HSE06 on r²SCAN+rVV10 geometries run on Hf0.5Zr0.5O2:Ba,W (6.25 and 6.25 cat%, respectively) in the monoclinic P21/c phase, zero stress, one Hf14Zr14Ba2W2O64 special quasirandom structure (SQS) (remark: not checked against measurements) finished: theoretical band gap (counting any defect levels) = 4.08 eV
HSE06 on r²SCAN+rVV10 geometries run on rocksalt-structured ZnO with 4.17% of its cation sites taken by Li and 4.17% by Sc, zero stress, one Zn44Li2Sc2O48 special quasirandom structure (SQS) (remark: this method missed its lab check) finished: theoretical band gap (counting any defect levels) = 3.02 eV
HSE06 on r²SCAN+rVV10 geometries run on zinc blende Al0.67Sc0.33N with Hf on 8.33% of the cation sites and C on 8.33% of the anion sites, stress-free, one quasi-random Al28Sc16Hf4C4N44 cell (remark: this method missed its lab check) finished: theoretical band gap (counting any defect levels) = 2.58 eV
HSE06 on r²SCAN+rVV10 geometries run on polar orthorhombic (Pca2_1) Hf0.5Zr0.5O2, Sr on 3.12% of cation sites, compensating O vacancies on 1.56% of O sites, uncompensated O vacancies on 1.56% of O sites, zero stress, one Zr16Hf15SrO62 SQS supercell, coherent switching, oxygen moving across the cation planes, Pbcm pathway finished: theoretical band gap (at the transition state) = 2.04 eV
DFT (r2SCAN) run on wurtzite Al0.67Sc0.33N with 8.33% of the anions replaced by As, zero stress, one Al32Sc16N44As4 special quasirandom structure (SQS) (remark: the same calculation in HSE06 missed its lab check) finished: theoretical band gap (counting any defect levels) = 2.13 eV
DFT (LDA) run on AbbA CbA stacking of HfSSe (Se-Hf-S, bottom to top) on GaSe, stacking written from the bottom layer up, anion sites capitalized, lattice mismatch fully accommodated by strain (remark: not checked against measurements) finished: theoretical band gap = 0.57 eV
HSE06 on r²SCAN+rVV10 geometries run on (Mg, Zr) co-doped layered hexagonal Al0.75Sc0.25N with 4.17% Mg and 4.17% Zr on the cation sites, layers held flat, zero stress, one Al32Sc12Zr2Mg2N48 special quasirandom structure (SQS) (remark: this method missed its lab check) finished: theoretical band gap (counting any defect levels) = 2.87 eV
r²SCAN+rVV10 run on antipolar orthorhombic (Pbca) HfO2 with S on 6.25% of the anion sites, no applied stress or strain, modeled with a Hf32O60S4 cell (remark: not checked against measurements) finished: theoretical band gap (counting any defect levels) = 3.17 eV
optB86b-vdW run on bilayer of BiTeBr (Te-Bi-Br from the bottom) on BiTeBr (Br-Bi-Te from the bottom) in AcB CaB stacking, anion positions in capital letters, lowest atomic plane first (remark: not checked against measurements) finished: theoretical band gap = 1.22 eV
HSE06 on r²SCAN+rVV10 geometries run on HfO2:Y,Mo (6.25 and 3.12 cat%, respectively) in the monoclinic P21/c phase, zero stress, one Hf29Y2MoO64 special quasirandom structure (SQS) (remark: not checked against measurements) finished: theoretical band gap (counting any defect levels) = 3.02 eV
HSE06 on r²SCAN+rVV10 geometries run on Ba5Sn4O13 [I4/mmm] finished: theoretical band gap = 3.02 eV
HSE06 on r²SCAN+rVV10 geometries run on (001)-oriented rock-salt MgO/ZnO superlattice, alternating 2 and 1 cation layers, stress-free, space group I4/mmm (remark: not checked against measurements) finished: theoretical band gap = 4.37 eV
HSE06 on r²SCAN+rVV10 geometries run on GaN (wurtzite), Be content 12.5% and Sn content 12.5% of cation sites, zero stress, one Ga36Be6Sn6N48 special quasirandom structure (SQS) (remark: this method missed its lab check) finished: theoretical band gap (counting any defect levels) = 2.36 eV
HSE06 on r²SCAN+rVV10 geometries run on nitrogen-doped polar orthorhombic ZrO2 (space group Pca2_1), N on 3.12% of anion sites, compensating V_O on 1.56% of O sites, (111) film, in-plane strain +2% (biaxial), Zr32O61N2 cell, uniform P → −P with polar and spacer layers swapped finished: theoretical band gap (at the transition state) = 4.32 eV
HSE06 on r²SCAN+rVV10 geometries run on rocksalt-structured AlN with 4.17% of its cation sites taken by Zn and 4.17% by Sn, zero stress, one Al44Zn2Sn2N48 special quasirandom structure (SQS) (remark: this method missed its lab check) finished: theoretical band gap (counting any defect levels) = 4.86 eV
HSE06 on r²SCAN+rVV10 geometries run on (Li, V) co-doped layered hexagonal AlN with 8.33% Li and 8.33% V on the cation sites, layers held flat, zero stress, one Al40Li4V4N48 special quasirandom structure (SQS) (remark: this method missed its lab check) finished: theoretical band gap (counting any defect levels) = 0.78 eV
DFT-PBEsol run on antipolar orthorhombic (Pbca) ZrO2 with La on 6.25% of the cation sites and compensating vacancies on 1.56% of the O sites, clamped to the polar phase's (001) plane at +3% biaxial strain, in its own lowest orientation, one quasi-random Zr30La2O63 cell (remark: not checked against measurements) finished: theoretical band gap (counting any defect levels) = 3.53 eV
HSE06 on r²SCAN+rVV10 geometries run on polar orthorhombic (Pca21) HfO2 with La on 6.25% of the cation sites and compensating vacancies on 1.56% of the O sites, (111) film at +2% biaxial strain, one quasi-random Hf30La2O63 cell, uniform polarization reversal with oxygen crossing the cation planes, through Pbcm finished: theoretical band gap (at the transition state) = 5.08 eV
HSE06 on r²SCAN+rVV10 geometries run on tetragonal (P42/nmc) HfO2 with Y on 6.25% of the cation sites and compensating vacancies on 1.56% of the O sites, clamped to the polar phase's (111) plane at -2% biaxial strain, in its own lowest orientation, one quasi-random Hf30Y2O63 cell (remark: not checked against measurements; the tetragonal cell is distorted, and is tetragonal only on average) finished: theoretical band gap (counting any defect levels) = 6.00 eV
rev-vdW-DF2 with spin-orbit coupling run on bilayer of WSiGeN4 (N-Si-N-W-N-Ge-N from the bottom) in AbBcBbA BcCaCcB stacking, anion positions in capital letters, lowest atomic plane first (remark: not checked against measurements) finished: theoretical band gap = 1.24 eV
DFT (LDA) run on Si-substituted perovskite SrZrO3 (1 Si on Zr sites per 8 formula units), relaxed to zero stress, R-3 symmetry (remark: not checked against measurements) finished: theoretical band gap = 3.59 eV
HSE06 on r²SCAN+rVV10 geometries run on oxygen-substituted layered hexagonal AlN, held flat, with O on 6.25% of anion sites and charge-compensating vacancies on 2.08% of cation sites, clamped to the wurtzite phase's (0001) plane at -2% biaxial strain, Al47N45O3 cell (remark: this method missed its lab check) finished: theoretical band gap (counting any defect levels) = 5.08 eV
DFT (LDA) run on a parallel bilayer of CdI2-type ZnBr2 in AbC AbC stacking, sites lettered from the bottom, anions in capitals (remark: not checked against measurements) finished: theoretical band gap = 3.28 eV
DFT (r2SCAN) run on antipolar orthorhombic Pbca HfO2 with cation fractions of 6.25% strontium and 6.25% tungsten, zero stress, one Hf28Sr2W2O64 special quasirandom structure (SQS) (remark: not checked against measurements) finished: theoretical band gap (counting any defect levels) = 2.67 eV
DFT (LDA) run on a parallel bilayer of CdI2-type ZnCl2 on HfS2 in AbC BcA stacking, sites lettered from the bottom, anions in capitals, strained to a common lattice (remark: not checked against measurements) finished: theoretical band gap = 0.80 eV